crystal, space group, case, method, result
Zr2CuSi4, Cmcm, -, r2SCAN, lattice constant a 3.690 Å; lattice constant b 33.04 Å; lattice constant c 3.675 Å; density 5.312 g/cm³; mean distance to the nearest neighbour 2.549 Å; shortest distance between two atoms 2.379 Å
Co8Si, I4/mmm, "Fe-on-Co substitution (next to 11 Co and 1 Si), 1 of 24 replaced", r2SCAN, lattice constant a 7.470 Å; lattice constant c 3.512 Å; mean distance from the doped site to its 12 nearest neighbours 2.494 Å; change in volume per atom 0.166 %
C15 TiCo2, Fd-3m, "In substituting for Ti, 1 in 8", r2SCAN, lattice constant a 6.605 Å; mean distance from the doped site to its 16 nearest neighbours 2.806 Å; change in volume per atom 1.206 %
D022 TaAl3, -, "Mg-on-Al substitution (site 1 of 2), 1 of 27 replaced", r2SCAN, lattice constant a 3.847 Å; lattice constant c 8.516 Å; mean distance from the doped site to its 12 nearest neighbours 2.838 Å; change in volume per atom 0.719 %